formula	space group	case	theory	remark	result
Al	I4/mmm	Ru substituting for Al, 6.25% Ru	WC	-	near-Fermi-level density of states (DOS, window half-width ≈ 0.4 eV) 0.431 states/eV per atom
rhombohedral MgPtO3	#161	In atom occupying a Mg lattice site, 1 in 8	r2SCAN meta-GGA	doubtful: the moment doesn't fit the electron count, so bands are partly filled on this k-mesh	cell spin magnetic moment 0.779 Bohr magnetons; maximum spin magnetic moment on a single atom 0.080 Bohr magnetons
orthorhombic Ca2Ga2O5	#46	Co atom occupying a Ga lattice site (4-fold site), 25% Co	r2SCAN meta-GGA	-	cell spin magnetic moment 4 Bohr magnetons; maximum spin magnetic moment on a single atom 2.814 Bohr magnetons
Li2O	Pnma	(001) surface, 8.7 Å film	DFT (PBEsol)	-	VBM depth below vacuum 3.75 eV
cubic ErTl	#221	-	MS0	-	net spin moment 1.50 Bohr magnetons per atom
Ti5Pt4NiGe5	Cm	-	HSE06 hybrid DFT	-	calculated width of the largest electronic gap close to E_F 1.212 eV; calculated occupied-unoccupied gap 1.212 eV
(101)-oriented tetragonal Ta5Fe surface	#123	6.0 Å film	r2SCAN meta-GGA	-	surface energy per unit area 2.97 J/m^2
tetragonal SrRu2P2	#139	-	r2SCAN meta-GGA	-	near-Fermi-level density of states (DOS, window half-width ≈ 0.4 eV) 0.324 states/eV per atom
CaC2-type BaO2	-	Sc atom occupying a Ba lattice site, 8.33% Sc	DFT (PBEsol)	-	cell spin magnetic moment 1 Bohr magnetons; maximum spin magnetic moment on a single atom 0.542 Bohr magnetons
trigonal Au3In3BiSb2	#156	Ga atom occupying an Au lattice site (next to 4 In and 4 Sb), 1 in 12	PET-MAD-S 1.6 (machine-learned potential)	-	ΔE_sub 0.67 eV
NbAu2Ag	P4/mmm	(110) surface, 4.1 Å film	r2SCAN meta-GGA	-	mean distance to the closest neighbouring atom 2.808 Å; geometric slab thickness excluding atomic radii 2.102 Å; shortest interatomic distance d_min 2.729 Å
Al2SbBi	-	(110) slab, about 9 Å thick	HISS	-	calculated energy gap 1.26 eV
orthorhombic Au4CuGa2	#55	-	SevenNet-l3i5 (machine-learned potential)	-	bulk modulus K 74 GPa
Ba3Mg2Al7	C2/m	Li substituting for Mg, 1 in 6	r2SCAN meta-GGA	-	near-Fermi-level density of states (DOS, window half-width ≈ 0.4 eV) 0.416 states/eV per atom
tetragonal HfGeO4	#125	neutral Ge vacancy, 48-atom cell	optB88-vdW	-	cell spin magnetic moment 4 Bohr magnetons; maximum spin magnetic moment on a single atom 0.747 Bohr magnetons
(101)-oriented tetragonal V5RhPt4 surface	#123	10.6 Å film	r²SCAN+SOC	-	near-Fermi-level density of states (DOS, window half-width ≈ 0.2 eV) 0.926 states/eV per atom
(010)-oriented monoclinic MgCdZn2Se4 surface	#8	6.2 Å film	HSE06 hybrid DFT	-	VBM depth below vacuum 6.32 eV
tetragonal Cu2MnSiSe4	#121	Sb atom occupying a Si lattice site, 1 in 4	SOGGA	doubtful: it includes the strain energy of another functional's geometry	ΔE_sub 1.32 eV
(10-10)-oriented hexagonal NbCoP surface	#189	15.6 Å film	HSE06 hybrid DFT	doubtful: it includes the strain energy of another functional's geometry	surface energy per unit area 2.91 J/m^2
trigonal Ti3Ta2NbRu6	#164	-	r2SCAN meta-GGA	-	near-Fermi-level density of states (DOS, window half-width ≈ 0.4 eV) 1.013 states/eV per atom
monoclinic CaPt2Zn	#12	-	HSE06 hybrid DFT	-	near-Fermi-level density of states (DOS, window half-width ≈ 0.4 eV) 0.278 states/eV per atom
rhombohedral Na2TiTeO6	#148	neutral Te-on-Ti antisite, 40-atom cell, from the pure elements	r2SCAN meta-GGA	-	ΔE_f 8.50 eV
monoclinic BaPtP2	#10	neutral Pt-on-P antisite, 32-atom cell	r2SCAN meta-GGA	-	near-Fermi-level density of states (DOS, window half-width ≈ 0.4 eV) 0.187 states/eV per atom
monoclinic CoGa2	#11	Cd atom occupying a Ga lattice site (11-fold site), 1 in 24	r²SCAN+SOC	-	near-Fermi-level density of states (DOS, window half-width ≈ 0.4 eV) 0.403 states/eV per atom